formula  symmetry  method  remark  result
As4 B2 Ga1 In1  Cm  r2SCAN-L  -  harmonic mean of the directional hole effective masses 0.148 m_0; optical transition energy (median) 3.919 eV
Ag1 Al1 In4 Se8  P-42m  hybrid DFT (HSE06)  doubtful  harmonic mean of the directional hole effective masses 0.989 m_0
Br4 Cs2 F2 Ti1  C2/m  DFT (r2SCAN)  doubtful  harmonic mean of the directional hole effective masses 1.391 m_0
Cd1 Hg1 Mg1 Te3  P3m1  DFT (r2SCAN)  -  harmonic mean of the directional hole effective masses 0.204 m_0
Hg1 Pb5 Se1 Te5  P3m1  LAK  -  harmonic mean of the directional hole effective masses 1.116 m_0
C3IN  P21/m  vdW-DF-C09  doubtful: it relaxed to a cell whose proportions differ from the given one's by over 8%  harmonic mean of the directional hole effective masses 1.668 m_0
Zn2Si2As3Sb  C2  DFT-LDA  -  harmonic mean of the directional hole effective masses 0.126 m_0
Au2 Ba4 P1 Sb1  P2/m  TASK  -  harmonic mean of the directional hole effective masses 0.319 m_0